Calculated properties

Al2Ru [No. 70] was studied in PBEsol+DMFT, where its largest local d moment surviving at long times in the paramagnet equals 0.000 Bohr magnetons and its largest unscreened (instantaneous) d-shell local moment equals 1.404 Bohr magnetons. Within PBEsol+DMFT, PdMnP(100) [No. 129] (5.4 Å thin film) is found to have a largest local d moment surviving at long times in the paramagnet of 3.659 Bohr magnetons and a largest unscreened (instantaneous) d-shell local moment of 3.783 Bohr magnetons. Within PBEsol+DMFT, Al2Fe3Si(10-10) [No. 194] (8.3 Å thin film) is found to have a largest local d moment surviving at long times in the paramagnet of 1.886 Bohr magnetons and a largest unscreened (instantaneous) d-shell local moment of 2.304 Bohr magnetons. Mn(Co) (site 1 of 2) in tavorite-type CoLiSO4F (sublattice concentration 1/4) was studied in PBEsol+DMFT, where its largest local d moment surviving at long times in the paramagnet equals 4.871 Bohr magnetons and its largest unscreened (instantaneous) d-shell local moment equals 4.883 Bohr magnetons. MnPt2Ag [P2/m] was studied in PBEsol+DMFT, where its largest local d moment surviving at long times in the paramagnet equals 3.921 Bohr magnetons and its largest unscreened (instantaneous) d-shell local moment equals 4.032 Bohr magnetons. Within PBEsol+DMFT, W(Zr) in InFe2Zr2 [No. 127] (sublattice concentration 1/12) is found to have a largest local d moment surviving at long times in the paramagnet of 0.930 Bohr magnetons and a largest unscreened (instantaneous) d-shell local moment of 1.943 Bohr magnetons. CoSnF6 [R-3] was studied in PBEsol+DMFT, where its largest local d moment surviving at long times in the paramagnet equals 2.918 Bohr magnetons and its largest unscreened (instantaneous) d-shell local moment equals 2.933 Bohr magnetons. Within PBEsol+DMFT, a neutral Zr vacancy in ZrCo5 [F-43m] (24-atom cell) is found to have a largest local d moment surviving at long times in the paramagnet of 1.551 Bohr magnetons and a largest unscreened (instantaneous) d-shell local moment of 1.865 Bohr magnetons. Within PBEsol+DMFT, H substituting for O (site 3 of 4) in Ag2CuAsO4 [P1] (1 in 16) is found to have a largest local d moment surviving at long times in the paramagnet of 0.940 Bohr magnetons and a largest unscreened (instantaneous) d-shell local moment of 0.988 Bohr magnetons. The (100) surface of Ba2SrFeO6 [I4/m] (8.8 Å film) was studied in PBEsol+DMFT, where its largest local d moment surviving at long times in the paramagnet equals 2.936 Bohr magnetons and its largest unscreened (instantaneous) d-shell local moment equals 3.190 Bohr magnetons. Within PBEsol+DMFT, beta-CrRbCl3(100) (12.0 Å thin film) (remark: not the ground state) is found to have a largest local d moment surviving at long times in the paramagnet of 3.945 Bohr magnetons and a largest unscreened (instantaneous) d-shell local moment of 3.996 Bohr magnetons. Within PBEsol+DMFT, Mn(Rb)^{×} in Mn3Rb2Se4 [No. 72] (supercell of 36 atoms) (remark: not the ground state) is found to have a largest local d moment surviving at long times in the paramagnet of 4.843 Bohr magnetons and a largest unscreened (instantaneous) d-shell local moment of 4.860 Bohr magnetons. Ruddlesden–Popper Sr3V2O7 [I4/mmm] was studied in PBEsol+DMFT, where its largest local d moment surviving at long times in the paramagnet equals 0.433 Bohr magnetons and its largest unscreened (instantaneous) d-shell local moment equals 1.574 Bohr magnetons. Within PBEsol+DMFT, N(S) in titanium monosulfide [No. 187] (sublattice concentration 1/18) is found to have a largest local d moment surviving at long times in the paramagnet of 0.100 Bohr magnetons and a largest unscreened (instantaneous) d-shell local moment of 1.590 Bohr magnetons. Within PBEsol+DMFT, Ta2TiTe4 [No. 12] is found to have a largest local d moment surviving at long times in the paramagnet of 0.920 Bohr magnetons, a largest unscreened (instantaneous) d-shell local moment of 1.828 Bohr magnetons and a m*/m_band of 1.796. The (100) surface of MnIr2Co [I-4m2] (7.3 Å film) was studied in PBEsol+DMFT, where its largest local d moment surviving at long times in the paramagnet equals 3.727 Bohr magnetons and its largest unscreened (instantaneous) d-shell local moment equals 3.855 Bohr magnetons. Within PBEsol+DMFT, Fe4TiMg [No. 216] is found to have a largest local d moment surviving at long times in the paramagnet of 1.195 Bohr magnetons and a largest unscreened (instantaneous) d-shell local moment of 2.103 Bohr magnetons. Within PBEsol+DMFT, TaCo4Ga3 [I4/mmm] is found to have a largest local d moment surviving at long times in the paramagnet of 0.376 Bohr magnetons, a largest unscreened (instantaneous) d-shell local moment of 1.421 Bohr magnetons and a m*/m_band of 1.686. Within PBEsol+DMFT, a neutral Sc-on-Ga antisite in Sc3Co2Ga [P4/mmm] (24-atom cell) is found to have a largest local d moment surviving at long times in the paramagnet of 0.345 Bohr magnetons and a largest unscreened (instantaneous) d-shell local moment of 1.433 Bohr magnetons. AgFeAsO4 [I-4] was studied in PBEsol+DMFT, where its largest local d moment surviving at long times in the paramagnet equals 3.834 Bohr magnetons and its largest unscreened (instantaneous) d-shell local moment equals 3.862 Bohr magnetons. NbTiBa2O6 [No. 123] was studied in PBEsol+DMFT, where its largest local d moment surviving at long times in the paramagnet equals 0.181 Bohr magnetons, its largest unscreened (instantaneous) d-shell local moment equals 1.469 Bohr magnetons and its m*/m_band equals 1.218. Within PBEsol+DMFT, Cd(Co) (14-fold site) in gamma′-tetracobalt nitride (x_Cd = 6.25%) is found to have a largest local d moment surviving at long times in the paramagnet of 1.709 Bohr magnetons and a largest unscreened (instantaneous) d-shell local moment of 1.894 Bohr magnetons. PdMnS2(10-10) [No. 166] (4.5 Å thin film) was studied in PBEsol+DMFT, where its largest local d moment surviving at long times in the paramagnet equals 3.087 Bohr magnetons and its largest unscreened (instantaneous) d-shell local moment equals 3.337 Bohr magnetons. Within PBEsol+DMFT, In(Nb) in Heusler AlCo2Nb [No. 225] (sublattice concentration 1/8) is found to have a largest local d moment surviving at long times in the paramagnet of 0.591 Bohr magnetons and a largest unscreened (instantaneous) d-shell local moment of 1.707 Bohr magnetons.